(100) zircon-type VLuO₄ surface, 3.5 Å thin film
functional: HISS+SOC
calculated Eg^dir: 5.852 eV
expt.: bulk VLuO4 (I41/amd): band gap = 3.8 eV (single crystal)

TiMoSTe3 (P3m1), V substituting for Ti, 1 in 4
functional: DFT (LDA)
remark: doubtful: the moment doesn't fit the electron count, so bands are partly filled on this k-mesh
net spin magnetisation per cell: 1.204 Bohr magnetons
largest local magnetic moment (spin contribution): 0.825 Bohr magnetons